Computed values

## the aqueous cleavage of the Si-O bond of Si(OH)2-O in the ring Si(OH)2O(SiH2O)2 (a cluster model of strained SiO2) by H2PO4⁻, 3 further explicit waters, etchant at 1 mol/L, associative path
PBE0-D3(BJ)/SMD//B3LYP-D4 results
remark: this method missed its lab check
Gibbs energy of the reactant complex relative to the separated reactants (25 °C): 4.4 kJ/mol
Gibbs energy of the first transition state relative to the separated reactants (Si-O forms, 25 °C): 37.6 kJ/mol
Gibbs energy of the intermediate relative to the separated reactants (adduct, 25 °C): 33.1 kJ/mol
Gibbs energy of the second transition state relative to the separated reactants (Si-O breaks and H transfer, 25 °C): 55.3 kJ/mol
Gibbs energy of the product complex relative to the separated reactants (25 °C): -9.4 kJ/mol

## aqueous oxidation of the Si-Si bond of Si(NH2)3-SiH3 (a cluster model of silicon-rich nitride) by HO2⁻, with 3 extra water molecules treated explicitly, 1 mol L⁻¹ etchant, oxidation via a multistep mechanism
ωB97M-V/C-PCM//B3LYP-D4 results
remark: this method missed its lab check
Gibbs energy of the reactant complex relative to the separated reactants (25 °C): 28.1 kJ/mol
Gibbs energy of the first transition state relative to the separated reactants (Si-O forms, 25 °C): 38.2 kJ/mol
Gibbs energy of the intermediate relative to the separated reactants (adduct, 25 °C): 21.5 kJ/mol
Gibbs energy of the second transition state relative to the separated reactants (Si-O forms, Si-Si breaks and O-O breaks, 25 °C): 27.7 kJ/mol
Gibbs energy of the product complex relative to the separated reactants (25 °C): -548.5 kJ/mol

## Si–O scission (cluster: Si(OSiH3)(CH3)2-OSiH3, model for: low-k OSG, etchant: aq. H2F3⁻), plus 3 explicit H2O, etchant conc. 1 M, proceeding associatively
LC-ωPBE-D3(BJ)/SMD//B3LYP-D4 results
remark: this method missed its lab check
Gibbs energy of the reactant complex relative to the separated reactants (25 °C): 35.6 kJ/mol
Gibbs energy of the first transition state relative to the separated reactants (Si-F forms and 2 H transfers, 25 °C): 78.2 kJ/mol
Gibbs energy of the intermediate relative to the separated reactants (adduct, 25 °C): 70.5 kJ/mol
Gibbs energy of the second transition state relative to the separated reactants (Si-O breaks, 25 °C): 74.4 kJ/mol
Gibbs energy of the product complex relative to the separated reactants (25 °C): 34.8 kJ/mol

## aqueous cleavage of the Si-Si bond of SiF3-SiH2BH3⁻ (a cluster model of boron-doped silicon) by F⁻, plus 3 explicit H2O, etchant conc. 1 M, proceeding associatively
r²SCAN-D4/SMD//B3LYP-D4 results
remark: this method missed its lab check; continuum solvation is poor at so high a charge
Gibbs energy of the reactant complex relative to the separated reactants (25 °C): 36.1 kJ/mol
Gibbs energy of the intermediate relative to the separated reactants (adduct, 25 °C): 12.8 kJ/mol
Gibbs energy of the second transition state relative to the separated reactants (Si-O forms, Si-Si breaks and H transfer, 25 °C): 107.7 kJ/mol
Gibbs energy of the product complex relative to the separated reactants (25 °C): -108.1 kJ/mol

## Sc–O bond cleavage in the scandium silicate cluster model Sc(OH)2(H2O)–OSi(OH)3 by aqueous H2O2 with the reagent's O–O bond left intact, 3 extra explicit H2O, [etchant] = 1 M, incoming ligand coordinates to the metal first
PBE0-D3(BJ)/SMD//B3LYP-D4 results
remark: this method missed its lab check; includes the metal's uptake of water; the metal may hold too few waters; forms with a further bridge, which can be much lower, were left out
Gibbs energy of the reactant complex relative to the separated reactants (25 °C): -45.0 kJ/mol
Gibbs energy of the first transition state relative to the separated reactants (Sc-O forms, 25 °C): -14.0 kJ/mol
Gibbs energy of the first intermediate relative to the separated reactants (with the bond whole and a new group other than water on the metal, 25 °C): -32.5 kJ/mol
Gibbs energy of the second transition state relative to the separated reactants (2 H transfers, 25 °C): -18.7 kJ/mol
Gibbs energy of the second intermediate relative to the separated reactants (with the bond whole and a new group other than water on the metal, 25 °C): -42.9 kJ/mol
Gibbs energy of the third transition state relative to the separated reactants (2 H transfers, 25 °C): -17.7 kJ/mol

## the aqueous oxidation of the Si-H bond of Si(SiH3)F2-H (a cluster model of silicon) by peracetic acid with HF, 3 further explicit waters, etchant at 1 mol/L, its parts already together, multistep oxidation
LC-ωPBE-D3(BJ)/SMD//B3LYP-D4 results
remark: this method missed its lab check
Gibbs energy of the reactant complex relative to the separated reactants (25 °C): 20.2 kJ/mol
Gibbs energy of the intermediate relative to the separated reactants (adduct, 25 °C): 35.8 kJ/mol
Gibbs energy of the second transition state relative to the separated reactants (H-O forms, Si-H breaks, O-O breaks and H transfer, 25 °C): 91.1 kJ/mol
Gibbs energy of the product complex relative to the separated reactants (25 °C): -445.5 kJ/mol

## cleavage of the Si–O bond by aqueous F⁻ in the Si(OSiH3)(OH)2-OSiH3 cluster model of SiO2, plus 4 explicit H2O, etchant conc. 1 M, proceeding associatively
LC-ωPBE-D3(BJ)/SMD//B3LYP-D4 results
remark: this method missed its lab check
Gibbs energy of the reactant complex relative to the separated reactants (25 °C): 14.0 kJ/mol
Gibbs energy of the first transition state relative to the separated reactants (Si-F forms, 25 °C): 45.6 kJ/mol
Gibbs energy of the intermediate relative to the separated reactants (adduct, 25 °C): 30.6 kJ/mol
Gibbs energy of the second transition state relative to the separated reactants (Si-O breaks, 25 °C): 69.7 kJ/mol
Gibbs energy of the product complex relative to the separated reactants (25 °C): 34.7 kJ/mol

## aqueous H2O2 oxidation, with HCl participating, of the Ge–Si bond in a cluster mimicking SiGe (Ge(SiH3)2(OH)-SiH3), 1 mol dm⁻³ preassociated etchant, 3 further water molecules treated explicitly, oxidation in more than one elementary step
LC-ωPBE-D3(BJ)/SMD//B3LYP-D4 results
remark: this method missed its lab check
Gibbs energy of the reactant complex relative to the separated reactants (25 °C): 6.7 kJ/mol
Gibbs energy of the first transition state relative to the separated reactants (Si-O forms and H transfer, 25 °C): 78.7 kJ/mol
Gibbs energy of the first intermediate relative to the separated reactants (with the bond whole, 25 °C): 65.7 kJ/mol
Gibbs energy of the second transition state relative to the separated reactants (Ge-Si breaks, 25 °C): 100.8 kJ/mol
Gibbs energy of the second intermediate relative to the separated reactants (with the bond broken and nothing in its place, 25 °C): 69.7 kJ/mol
Gibbs energy of the third transition state relative to the separated reactants (Ge-O forms, O-O breaks and 2 H transfers, 25 °C): 116.6 kJ/mol

## aqueous-phase scission of the silicon–oxygen bond in SiF3-OSiH3 (a molecular model for SiO2) by the OH⁻ ion, +1 explicit H2O, [etchant] = 1 M, associative route
ωB97M-V/C-PCM//B3LYP-D4 results
remark: this method missed its lab check; with so few waters the separated reactants lie too high, so the etchant seems too reactive
Gibbs energy of the reactant complex relative to the separated reactants (25 °C): 29.9 kJ/mol
Gibbs energy of the intermediate relative to the separated reactants (adduct, 25 °C): -126.7 kJ/mol
Gibbs energy of the second transition state relative to the separated reactants (Si-O breaks and H transfer, 25 °C): -42.0 kJ/mol
Gibbs energy of the product complex relative to the separated reactants (25 °C): -116.9 kJ/mol

## aqueous oxidation of the Si-P bond of SiH2(OH)-PH2 (a cluster model of phosphorus-doped silicon) by H2SO5, 1 mol dm⁻³ preassociated etchant, 3 further water molecules treated explicitly, oxidation in more than one elementary step
r²SCAN-D4/SMD//B3LYP-D4 results
remark: this method missed its lab check
Gibbs energy of the reactant complex relative to the separated reactants (25 °C): 14.0 kJ/mol
Gibbs energy of the first transition state relative to the separated reactants (P-O forms, O-O breaks and H transfer, 25 °C): 41.7 kJ/mol
Gibbs energy of the first intermediate relative to the separated reactants (with the bond whole after the oxidant has split, 25 °C): -313.9 kJ/mol
Gibbs energy of the second intermediate relative to the separated reactants (with the bond whole after the oxidant has split, 25 °C): -328.4 kJ/mol
Gibbs energy of the third transition state relative to the separated reactants (Si-O forms and H transfer, 25 °C): -317.4 kJ/mol
Gibbs energy of the third intermediate relative to the separated reactants (adduct after the oxidant has split, 25 °C): -332.5 kJ/mol

## H3PO4-promoted hydrolysis by water of the Si-O bond of a Si(OH)3-OSi(CH3)3 model cluster (silylated oxide or low-k film), aqueous, plus 3 explicit H2O, etchant conc. 1 M, proceeding associatively
ωB97M-V/C-PCM//B3LYP-D4 results
remark: this method missed its lab check
Gibbs energy of the reactant complex relative to the separated reactants (25 °C): 19.9 kJ/mol
Gibbs energy of the first transition state relative to the separated reactants (Si-O forms and H transfer, 25 °C): 95.5 kJ/mol
Gibbs energy of the first intermediate relative to the separated reactants (adduct, 25 °C): 82.5 kJ/mol
Gibbs energy of the second transition state relative to the separated reactants (2 H transfers, 25 °C): 84.7 kJ/mol
Gibbs energy of the second intermediate relative to the separated reactants (adduct, 25 °C): 87.9 kJ/mol
Gibbs energy of the product complex relative to the separated reactants (25 °C): 40.6 kJ/mol

## the aqueous oxidation of the Si-C bond of Si(OSiH3)2(OH)-CH3 (a cluster model of a low-k organosilicate) by peracetic acid, 3 further explicit waters, etchant at 1 mol/L, multistep oxidation
ωB97M-V/C-PCM//B3LYP-D4 results
remark: this method missed its lab check
Gibbs energy of the reactant complex relative to the separated reactants (25 °C): 24.1 kJ/mol
Gibbs energy of the first transition state relative to the separated reactants (Si-O forms and 3 H transfers, 25 °C): 112.0 kJ/mol
Gibbs energy of the intermediate relative to the separated reactants (adduct, 25 °C): 78.2 kJ/mol
Gibbs energy of the product complex relative to the separated reactants (25 °C): -311.7 kJ/mol

## Si(OSiH3)(OH)2–OSiH3 + H2O (aqueous Si–O cleavage, SiO2 cluster model), 1 extra explicit H2O, pure water, associative mechanism
ωB97M-V/SMD//B3LYP-D4 results
remark: this method missed its lab check
Gibbs energy of the reactant complex relative to the separated reactants (25 °C): 13.3 kJ/mol
Gibbs energy of the first transition state relative to the separated reactants (Si-O forms and 2 H transfers, 25 °C): 112.3 kJ/mol
Gibbs energy of the intermediate relative to the separated reactants (adduct, 25 °C): 76.2 kJ/mol
Gibbs energy of the second transition state relative to the separated reactants (Si-O breaks, 25 °C): 76.5 kJ/mol
Gibbs energy of the product complex relative to the separated reactants (25 °C): 27.6 kJ/mol

## ethylenediamine-assisted hydrolysis of the Si–C bond in the low-k organosilicate cluster model Si(OSiH3)(OH)2–CH3 in aqueous solution, plus 3 explicit H2O, etchant conc. 1 M, proceeding associatively
PBE0-D3(BJ)/SMD//B3LYP-D4 results
remark: this method missed its lab check
Gibbs energy of the reactant complex relative to the separated reactants (25 °C): -2.7 kJ/mol
Gibbs energy of the first transition state relative to the separated reactants (Si-O forms and H transfer, 25 °C): 60.7 kJ/mol
Gibbs energy of the intermediate relative to the separated reactants (adduct, 25 °C): 48.9 kJ/mol
Gibbs energy of the second transition state relative to the separated reactants (Si-C breaks and H transfer, 25 °C): 145.0 kJ/mol
Gibbs energy of the product complex relative to the separated reactants (25 °C): -85.0 kJ/mol

## oxidation of the Ge-Ge bond of cluster-model germanium, Ge(GeH3)3-GeH3, by H2O2 with added HCl in water, 3 additional explicit water molecules, 1 M preassociated etchant, single-step oxidation
LC-ωPBE-D3(BJ)/SMD//B3LYP-D4 results
remark: this method missed its lab check
Gibbs energy of the reactant complex relative to the separated reactants (25 °C): 21.8 kJ/mol
Gibbs energy of the transition state relative to the separated reactants (2 Ge-O bonds form, Ge-Ge breaks and O-O breaks, 25 °C): 172.5 kJ/mol
Gibbs energy of the product complex relative to the separated reactants (25 °C): -328.3 kJ/mol

## the aqueous cleavage of the Si-O bond of Si(OH)3-OGe(OH)3 (a cluster model of SiGe's oxide) by HF with HCl, 3 further explicit waters, etchant at 1 mol/L, its parts already together, associative path
ωB97M-V/SMD//B3LYP-D4 results
remark: this method missed its lab check
Gibbs energy of the reactant complex relative to the separated reactants (25 °C): 7.9 kJ/mol
Gibbs energy of the first transition state relative to the separated reactants (Si-F forms, 25 °C): 52.2 kJ/mol
Gibbs energy of the first intermediate relative to the separated reactants (adduct, 25 °C): 23.2 kJ/mol
Gibbs energy of the second transition state relative to the separated reactants (H transfer, 25 °C): 25.9 kJ/mol
Gibbs energy of the second intermediate relative to the separated reactants (adduct, 25 °C): 9.7 kJ/mol
Gibbs energy of the third transition state relative to the separated reactants (Si-O breaks, 25 °C): 14.1 kJ/mol

## neutral hydrolysis in water of the Si–C linkage in Si(OH)3–C6H5 (cluster model of a low-k film as made or after plasma exposure), adduct-free direct route in pure H₂O, 3 explicit waters in addition to the reactants
r²SCAN-D4/SMD//B3LYP-D4 results
remark: this method missed its lab check
Gibbs energy of the reactant complex relative to the separated reactants (25 °C): 2.2 kJ/mol
Gibbs energy of the transition state relative to the separated reactants (Si-O forms, Si-C breaks and 4 H transfers, 25 °C): 142.5 kJ/mol
Gibbs energy of the product complex relative to the separated reactants (25 °C): -87.0 kJ/mol

## reaction of H3PO4 with the tin silicate model compound SnF3-OSi(OH)3 to break the Sn–O bond under aqueous conditions, 3 extra explicit H2O, [etchant] = 1 M, incoming ligand coordinates to the metal first
PBE0-D3(BJ)/SMD//B3LYP-D4 results
remark: this method missed its lab check; includes the metal's uptake of water; the metal may hold too few waters; forms with a further bridge, which can be much lower, were left out
Gibbs energy of the reactant complex relative to the separated reactants (25 °C): -115.8 kJ/mol
Gibbs energy of the first transition state relative to the separated reactants (Sn-O forms, 25 °C): -55.2 kJ/mol
Gibbs energy of the first intermediate relative to the separated reactants (with the bond whole and a new group other than water on the metal, 25 °C): -128.2 kJ/mol
Gibbs energy of the second intermediate relative to the separated reactants (with the bond whole and a new group other than water on the metal, 25 °C): -104.7 kJ/mol
Gibbs energy of the third transition state relative to the separated reactants (Sn-O breaks, 25 °C): -61.7 kJ/mol
Gibbs energy of the product complex relative to the separated reactants (25 °C): -117.7 kJ/mol

## the aqueous oxidation of the Si-Si bond of SiH(SiH3)2-SiH3 (a cluster model of silicon) by H2O2, 1 further explicit water, etchant at 1 mol/L, multistep oxidation
ωB97M-V/C-PCM//B3LYP-D4 results
remark: this method missed its lab check
Gibbs energy of the reactant complex relative to the separated reactants (25 °C): 34.6 kJ/mol
Gibbs energy of the first transition state relative to the separated reactants (Si-O forms, 25 °C): 151.2 kJ/mol
Gibbs energy of the intermediate relative to the separated reactants (with the bond whole, 25 °C): 146.0 kJ/mol
Gibbs energy of the second transition state relative to the separated reactants (Si-O forms, Si-Si breaks and O-O breaks, 25 °C): 142.5 kJ/mol
Gibbs energy of the product complex relative to the separated reactants (25 °C): -454.7 kJ/mol

## the aqueous cleavage of the Si-H bond of SiH-H on an edge of a ten-atom cage cut from silicon and capped with H, as on a (100) face (a cluster model of silicon) by OH⁻ with N(CH3)4⁺, 3 further explicit waters, etchant at 1 mol/L, its parts already together, associative path
ωB97M-V/C-PCM//B3LYP-D4 results
remark: this method missed its lab check
Gibbs energy of the reactant complex relative to the separated reactants (25 °C): 38.7 kJ/mol
Gibbs energy of the first transition state relative to the separated reactants (Si-O forms, 25 °C): 37.3 kJ/mol
Gibbs energy of the first intermediate relative to the separated reactants (adduct, 25 °C): 7.8 kJ/mol
Gibbs energy of the second transition state relative to the separated reactants (Si-H breaks, 25 °C): 54.0 kJ/mol
Gibbs energy of the second intermediate relative to the separated reactants (with the bond broken and a new group on the center, 25 °C): 39.0 kJ/mol
Gibbs energy of the product complex relative to the separated reactants (25 °C): -60.2 kJ/mol

## the aqueous cleavage of the Si-Cl bond of Si(SiH3)3-Cl (a cluster model of silicon after a halogen's etch) by OH⁻, 2 further explicit waters, etchant at 1 mol/L, direct path with no adduct
ωB97M-V/C-PCM//B3LYP-D4 results
remark: this method missed its lab check
Gibbs energy of the reactant complex relative to the separated reactants (25 °C): 33.9 kJ/mol
Gibbs energy of the product complex relative to the separated reactants (25 °C): -104.4 kJ/mol

## cleavage of the Sn–O bond by aqueous F⁻ in the Sn(OH)F2-OSn(OH)3 cluster model of SnO2, 3 extra explicit H2O, [etchant] = 1 M, incoming ligand coordinates to the metal first
PBE0-D3(BJ)/SMD//B3LYP-D4 results
remark: this method missed its lab check; includes the metal's uptake of water; the metal may hold too few waters; forms with a further bridge, which can be much lower, were left out
Gibbs energy of the reactant complex relative to the separated reactants (25 °C): -116.2 kJ/mol
Gibbs energy of the intermediate relative to the separated reactants (with the bond whole and a new group other than water on the metal, 25 °C): -154.7 kJ/mol
Gibbs energy of the second transition state relative to the separated reactants (Sn-O breaks, 25 °C): -89.7 kJ/mol
Gibbs energy of the product complex relative to the separated reactants (25 °C): -118.2 kJ/mol

## silicon nitride wet-etch step in which H2O cleaves the Si-N bond of the model cluster Si(NH2)3-NH2 in aqueous solution, associative pathway in pure water, 4 extra explicit H2O
ωB97M-V/SMD//B3LYP-D4 results
remark: this method missed its lab check
Gibbs energy of the reactant complex relative to the separated reactants (25 °C): 11.5 kJ/mol
Gibbs energy of the first transition state relative to the separated reactants (Si-O forms, 25 °C): 75.7 kJ/mol
Gibbs energy of the first intermediate relative to the separated reactants (adduct, 25 °C): -6.9 kJ/mol
Gibbs energy of the second intermediate relative to the separated reactants (adduct, 25 °C): -4.7 kJ/mol
Gibbs energy of the second transition state relative to the separated reactants (Si-N breaks, 25 °C): -4.3 kJ/mol
Gibbs energy of the product complex relative to the separated reactants (25 °C): -71.2 kJ/mol

## aqueous-phase Si–H bond scission by H2O with H3PO4 assistance in the Si model cluster SiH2(SiH3)-H, adduct-free direct pathway, 1 M etchant, 3 added explicit waters
ωB97M-V/SMD//B3LYP-D4 results
remark: this method missed its lab check
Gibbs energy of the reactant complex relative to the separated reactants (25 °C): 31.3 kJ/mol
Gibbs energy of the transition state relative to the separated reactants (Si-O forms, Si-H breaks and 3 H transfers, 25 °C): 136.0 kJ/mol
Gibbs energy of the product complex relative to the separated reactants (25 °C): -25.2 kJ/mol

## the aqueous cleavage of the Si-Ge bond of SiH3-GeH3 (a cluster model of SiGe) by water (helped by NH3), 3 further explicit waters, etchant at 1 mol/L, direct path with no adduct
r²SCAN-D4/SMD//B3LYP-D4 results
remark: this method missed its lab check
Gibbs energy of the reactant complex relative to the separated reactants (25 °C): 29.8 kJ/mol
Gibbs energy of the first transition state relative to the separated reactants (Si-O forms, Si-Ge breaks and H transfer, 25 °C): 64.2 kJ/mol
Gibbs energy of the intermediate relative to the separated reactants (with the bond broken and a new group on the center, 25 °C): 39.0 kJ/mol
Gibbs energy of the second transition state relative to the separated reactants (H transfer, 25 °C): 33.0 kJ/mol
Gibbs energy of the product complex relative to the separated reactants (25 °C): -39.0 kJ/mol

## aqueous SiF3-CH2SiH3 + H3PO4 reaction (Si-C cleavage, SiC or SiCO cluster model), plus 3 explicit H2O, etchant conc. 1 M, proceeding associatively
ωB97M-V/C-PCM//B3LYP-D4 results
remark: this method missed its lab check
Gibbs energy of the reactant complex relative to the separated reactants (25 °C): 40.7 kJ/mol
Gibbs energy of the first transition state relative to the separated reactants (2 Si-O bonds form, 25 °C): 83.0 kJ/mol
Gibbs energy of the intermediate relative to the separated reactants (adduct, 25 °C): 52.6 kJ/mol
Gibbs energy of the second transition state relative to the separated reactants (Si-C breaks and H transfer, 25 °C): 150.7 kJ/mol
Gibbs energy of the product complex relative to the separated reactants (25 °C): -59.5 kJ/mol

## HF2⁻/NH4⁺-driven aqueous cleavage of the Si-O bond in the SiO_xN_y model cluster Si(NH2)2(OH)-OSiH3, associative reaction path, 1 M etchant as a preformed complex, 3 added explicit waters
r²SCAN-D4/SMD//B3LYP-D4 results
remark: this method missed its lab check
Gibbs energy of the reactant complex relative to the separated reactants (25 °C): -1.7 kJ/mol
Gibbs energy of the first transition state relative to the separated reactants (Si-F forms, 25 °C): 23.4 kJ/mol
Gibbs energy of the first intermediate relative to the separated reactants (adduct, 25 °C): -40.0 kJ/mol
Gibbs energy of the second transition state relative to the separated reactants (H transfer, 25 °C): -10.0 kJ/mol
Gibbs energy of the second intermediate relative to the separated reactants (adduct, 25 °C): -40.4 kJ/mol
Gibbs energy of the third transition state relative to the separated reactants (Si-F forms, 25 °C): -19.5 kJ/mol

## the aqueous cleavage of the Ge-H bond of Ge(GeH3)(SiH3)2-H (a cluster model of SiGe) by water, 3 further explicit waters, in pure water, direct path with no adduct
ωB97M-V/SMD//B3LYP-D4 results
remark: this method missed its lab check
Gibbs energy of the reactant complex relative to the separated reactants (25 °C): 20.9 kJ/mol
Gibbs energy of the transition state relative to the separated reactants (Ge-O forms, Ge-H breaks and H transfer, 25 °C): 193.9 kJ/mol
Gibbs energy of the product complex relative to the separated reactants (25 °C): 29.1 kJ/mol

## aqueous Ga-O scission with H2SO4 as the etching species (Ga(OH)2(H2O)-OGa(OH)2(H2O) cluster for Ga2O3), pathway with the new ligand coordinating to the metal first, 3 additional explicit waters, preformed etchant complex at 1 mol/L
ωB97M-V/C-PCM//B3LYP-D4 results
remark: this method missed its lab check; includes the metal's uptake of water; the metal may hold too few waters; forms with a further bridge, which can be much lower, were left out
Gibbs energy of the reactant complex relative to the separated reactants (25 °C): -65.4 kJ/mol
Gibbs energy of the first transition state relative to the separated reactants (Ga-O forms, 25 °C): -50.5 kJ/mol
Gibbs energy of the intermediate relative to the separated reactants (with the bond whole and a new group other than water on the metal, 25 °C): -103.1 kJ/mol
Gibbs energy of the second transition state relative to the separated reactants (Ga-O breaks and H transfer, 25 °C): -40.7 kJ/mol
Gibbs energy of the product complex relative to the separated reactants (25 °C): -77.4 kJ/mol

## aqueous cleavage of the Ti-N bond of Ti(OOH)(OH)2-NHTi(OH)3 (a cluster model of titanium nitride in peroxide) by OH⁻, explicit solvation by 3 extra waters, 1 molar etchant, hydrolytic mechanism
r²SCAN-D4/SMD//B3LYP-D4 results
remark: this method missed its lab check; includes the metal's uptake of water; the metal may hold too few waters; forms with a further bridge, which can be much lower, were left out
Gibbs energy of the reactant complex relative to the separated reactants (25 °C): -41.3 kJ/mol

## Hf–O bond cleavage of the Hf(OH)3–OZr(OH)3 cluster (a doped/mixed HfO2 model) by OH⁻ in water, explicit solvation by 3 extra waters, 1 molar etchant, hydrolytic mechanism
PBE0-D3(BJ)/SMD//B3LYP-D4 results
remark: this method missed its lab check; includes the metal's uptake of water; the metal may hold too few waters; forms with a further bridge, which can be much lower, were left out
Gibbs energy of the reactant complex relative to the separated reactants (25 °C): -101.3 kJ/mol
Gibbs energy of the transition state relative to the separated reactants (Hf-O breaks, 25 °C): -47.4 kJ/mol

## aqueous Si-Si bond cleavage of SiF-Si by HF2⁻ plus NH4⁺, ten-atom silicon cage capped with H, corner site, as on the (111) face (cluster model), associative reaction path, 1 M etchant as a preformed complex, 3 added explicit waters
ωB97M-V/SMD//B3LYP-D4 results
remark: this method missed its lab check
Gibbs energy of the reactant complex relative to the separated reactants (25 °C): 27.9 kJ/mol
Gibbs energy of the first transition state relative to the separated reactants (Si-F forms and H transfer, 25 °C): 57.1 kJ/mol
Gibbs energy of the first intermediate relative to the separated reactants (adduct, 25 °C): 36.9 kJ/mol
Gibbs energy of the second intermediate relative to the separated reactants (with the bond broken and a new group on the center, 25 °C): 73.6 kJ/mol
Gibbs energy of the third transition state relative to the separated reactants (2 H transfers, 25 °C): 84.8 kJ/mol
Gibbs energy of the product complex relative to the separated reactants (25 °C): -86.5 kJ/mol